First-principles data

Crystal & Case & Functional & Remark & Result \\
\hline
the reaction Mo(PhEt)2* → Mo(PhEt)* + PhEt* on Mo(110) precovered with 9.1 NH per nm² & 1.75 nm² cell, PhEt: ethylbenzene & harmonic transition-state theory on r2SCAN+rVV10//rev-vdW-DF2 & the same calculation in rev-vdW-DF2 missed its lab check on clean surfaces' barriers; the program warned about an electronic state; the layer has a lower arrangement that the search missed; the path may rise further; only an estimate, as no saddle converged; may be too fast, as any rise to the separated fragments isn't counted & base-10 logarithm of the forward reaction rate constant in s⁻¹ at 200 °C -1.5; base-10 logarithm of the forward reaction rate constant in s⁻¹ at 300 °C 1.0; base-10 logarithm of the forward reaction rate constant in s⁻¹ at 400 °C 2.8 \\
the reaction Ir(cod)* → Ir(cyclo[CH2CH2CHCHCH2CHCHCH])* + H* on Ir(100) & cod: 1,5-cyclooctadiene & harmonic transition-state theory on r2SCAN+rVV10//rev-vdW-DF2 & the same calculation in rev-vdW-DF2 missed its lab check on barriers & base-10 logarithm of the forward reaction rate constant in s⁻¹ at 200 °C 4.2; base-10 logarithm of the forward reaction rate constant in s⁻¹ at 300 °C 5.7; base-10 logarithm of the forward reaction rate constant in s⁻¹ at 400 °C 6.8; log10(k$_{rev}$/s⁻¹) at 300 °C, per site at unit coverages 2.9 \\
reaction Ru(CH3)Cp(CO)2* → Ru(cyclo[CCHCHCHCH])(CH3)(CO)2* + H* on Ru(0001) precovered with 7.5 NH per nm² & 1.59 nm² cell & harmonic transition-state theory on r2SCAN+rVV10//rev-vdW-DF2 & the same calculation in rev-vdW-DF2 missed its lab check on clean surfaces' barriers; the layer has a lower arrangement that the search missed; may be too fast, as any rise to the separated fragments isn't counted & base-10 logarithm of the forward reaction rate constant in s⁻¹ at 200 °C 10.1; base-10 logarithm of the forward reaction rate constant in s⁻¹ at 300 °C 10.5; base-10 logarithm of the forward reaction rate constant in s⁻¹ at 400 °C 10.7; log10(s$_r$) at 300 °C, with s$_r$ the reactive sticking coefficient without blocking by the layer 0.0 \\
dissociation of adsorbed cyclo[C(CHO)CHCHCHCH] into cyclo[C(CO)CHCHCHCH]* and H* on Rh(100) & - & harmonic transition-state theory on RPBE//rev-vdW-DF2 & - & base-10 logarithm of the forward reaction rate constant in s⁻¹ at 200 °C 5.8; base-10 logarithm of the forward reaction rate constant in s⁻¹ at 300 °C 7.1; base-10 logarithm of the forward reaction rate constant in s⁻¹ at 400 °C 8.0; log10(k$_{rev}$/s⁻¹) at 300 °C, per site at unit coverages 4.4 \\